When I-42m Zr3GeO8(001) on Pca21 ZrO2(100) is calculated with r²SCAN+rVV10 with HSE06 band edges, the VBO (Zr3GeO8 relative to ZrO2) is -0.33 eV and the CBO (Zr3GeO8 relative to ZrO2) is -0.11 eV.
When Si(110) on top of ScF3(100) is calculated with r²SCAN+rVV10 with HSE06 band edges, the VBO (Si relative to ScF3) is 6.21 eV and the CBO (Si relative to ScF3) is -1.47 eV.
We ran r²SCAN+rVV10 on AgInSe2(103) on top of AgAlSe2(103) (remark: not checked against measurements) and found that its VBO (AgInSe2 relative to AgAlSe2) is 0.29 eV and its CBO (AgInSe2 relative to AgAlSe2) is -1.14 eV.
We ran r²SCAN+rVV10 with HSE06 band edges on tetragonal ZrO2(101) on top of CaSO4(100) and found that its VBO (ZrO2 relative to CaSO4) is 0.17 eV and its CBO (ZrO2 relative to CaSO4) is -2.35 eV.
When PtO2(110) on top of BaTe(100) is calculated with r²SCAN+rVV10 with HSE06 band edges, the VBO (PtO2 relative to BaTe) is -0.08 eV and the CBO (PtO2 relative to BaTe) is -0.01 eV.
We ran r²SCAN+rVV10 with HSE06 band edges on MgRh2O4(111) on top of HfS2(0001) and found that its VBO (MgRh2O4 relative to HfS2) is 0.39 eV and its CBO (MgRh2O4 relative to HfS2) is 1.66 eV.
We ran r²SCAN+rVV10 with HSE06 band edges on BAs(110) on top of ZrSe2(0001) and found that its VBO (BAs relative to ZrSe2) is 0.46 eV and its CBO (BAs relative to ZrSe2) is 1.37 eV.
We ran r²SCAN+rVV10 with HSE06 band edges on Al5C3N(0001) on top of ScAl3N4(010) [wurtzite (11-20)] and found that its VBO (Al5C3N relative to ScAl3N4) is 1.14 eV and its CBO (Al5C3N relative to ScAl3N4) is -1.60 eV.
When I41/a SrMoO4(001) on F-43m GaAs(100) is calculated with r²SCAN+rVV10 with HSE06 band edges, the VBO (SrMoO4 relative to GaAs) is -4.43 eV and the CBO (SrMoO4 relative to GaAs) is -0.55 eV.
We ran r²SCAN+rVV10 with HSE06 band edges on CsAu(110) on top of Ba2ZnN2(110) and found that its VBO (CsAu relative to Ba2ZnN2) is -0.31 eV and its CBO (CsAu relative to Ba2ZnN2) is -0.43 eV.
When R-3m CuRhO2(01-12) on I41/amd HfSiO4(110) is calculated with r²SCAN+rVV10 with HSE06 band edges, the VBO (CuRhO2 relative to HfSiO4) is 2.99 eV and the CBO (CuRhO2 relative to HfSiO4) is -2.01 eV.
When Te4O9(0001) on top of SrMg2N2(0001) is calculated with r²SCAN+rVV10 with HSE06 band edges, the VBO (Te4O9 relative to SrMg2N2) is -2.32 eV and the CBO (Te4O9 relative to SrMg2N2) is -1.65 eV.
When CdGeAs2(110) on top of AlInP2(100) [zincblende (110)], coincidence cell 3 is calculated with r²SCAN+rVV10 with dielectric-dependent hybrid r²SCAN band edges (remark: this method missed its lab check), the VBO (CdGeAs2 relative to AlInP2) is 0.77 eV and the CBO (CdGeAs2 relative to AlInP2) is -1.14 eV.
When Pmc21 AlInN2(010) [wurtzite (10-10)] on Cmcm Ta3N5(110) is calculated with r²SCAN+rVV10 with HSE06 band edges, the VBO (AlInN2 relative to Ta3N5) is -0.79 eV and the CBO (AlInN2 relative to Ta3N5) is -0.51 eV.
When AlGaAs2(100) [zincblende (110)] on top of AlInP2(112) [zincblende (110)], coincidence cell 3 is calculated with HSE06 (remark: not checked against measurements), the VBO (AlGaAs2 relative to AlInP2) is 0.40 eV and the CBO (AlGaAs2 relative to AlInP2) is -0.02 eV.
We ran r²SCAN+rVV10 with HSE06 band edges on I-42d CuInSe2(110) on I-42d CuAlTe2(110), fit 3 (remark: this method missed its lab check) and found that its VBO (CuInSe2 relative to CuAlTe2) is -0.09 eV and its CBO (CuInSe2 relative to CuAlTe2) is -1.46 eV.